We ran r2SCAN+rVV10 on antipolar orthorhombic (Pbca) HfO2 with La on 12.5% of the cation sites and compensating vacancies on 3.12% of the O sites, the dopants filling adjacent cation planes in turn normal to the polar phase's c axis (Hf28La4O62 supercell, cell shape and volume relaxed to zero stress) and found that its La effective coordination number is 7.1, its average bond distance of La to its bonded neighbors is 2.429 Å, its Hf effective coordination number is 6.5, its average bond distance of Hf to its bonded neighbors is 2.128 Å, its O effective coordination number is 3.3 and its average bond distance of O to its bonded neighbors is 2.141 Å.